DFT results

Compound  Symmetry  Method  Volume [Å3/atom]
orthorhombic Tm$_2$YbSe$_4$  Pnma  r²SCAN+rVV10  25.1
orthorhombic Nd$_3$Co$_3$Ga  Cmcm  r²SCAN  20.9
monoclinic Ce$_2$PuI$_6$  C2/m  r²SCAN+rVV10  40.2
BaMn6O12  C2/m  r²SCAN+U  11.1
monoclinic TaMo$_3$  P2$_1$/m  r²SCAN  16.1
monoclinic C$_{21}$H$_{14}$O$_2$S  P2$_1$  r²SCAN+rVV10  10.0
tetragonal Mg$_4$SnSb  P4/mmm  r²SCAN  26.2
orthorhombic Y$_4$Pt$_3$Sn  Pmm2  r²SCAN  23.4